Calculated properties

## CuWF8 (space group #2)
r2SCAN+rVV10 results
atomic volume: 13.1 Å³ per atom

## BaTcO3 (space group #221)
HSE06 results
net magnetization: 0.00 Bohr magnetons per atom

## MnFe6In4SnO18 (space group P312)
r2SCAN+U results
stabilisation energy of the lowest-energy order found (collinear or non-collinear) with respect to the candidate's own magnetic order: 9.5 meV per magnetic atom
stabilisation energy of non-collinear magnetic order at fixed crystal structure: 11.5 meV per magnetic atom
relative spin angle θ for the closest neighbors that are not collinear: 117 degrees
noncollinear (NCL) energy gain ΔE vs. the lowest collinear (CL) state: 9.5 meV per magnetic atom
noncoplanar stabilization energy relative to the most stable coplanar or collinear spin configuration: 0.0 meV per magnetic atom
energy of the FM state above the lowest magnetic order (collinear or noncollinear): 190 meV per magnetic atom

## K2NaFe3O6 (space group #36)
r2SCAN+U results
volumetric mass density: 3.14 g/cc
signed distance to the hull of all other phases (positive above): 105 meV/atom

## GaP3N6 (space group #191)
r2SCAN+rVV10 results
formation energy per atom: -0.29 eV atom⁻¹

## phosphorus monoxide (space group #64)
r2SCAN+rVV10 results
volumetric mass density: 2.41 g/cc
signed distance to the hull of all other phases (positive above): 340 meV/atom
cohesion energy: 4.37 eV atom⁻¹

## LuO (space group Fm-3m)
r²SCAN results
formation energy per atom: -2.83 eV atom⁻¹

## Ta2ReC2 (space group I4/mmm)
PBEsol results
calculated band-gap energy: 0.00 eV

## Ta3N2 (space group #8)
r²SCAN results
formation energy per atom: -1.11 eV atom⁻¹

## Rh2MnSi (space group Fm-3m)
r²SCAN results
maximum local magnetic moment: 3.82 μB
magnetization: 1.11 T
absolute DOS spin polarization at EF: 85 %
magnetic energy difference ΔE = E_other − EFM (lowest-energy other order): 96 meV per magnetic atom

## Ni3PdO4 (space group Cmmm)
r²SCAN results
atomic volume: 9.7 Å³ per atom

## Ag2HfTiO5 (space group P1)
r²SCAN results
volumetric mass density: 7.07 g/cc
signed distance to the hull of all other phases (positive above): 60 meV/atom
cohesion energy: 5.81 eV atom⁻¹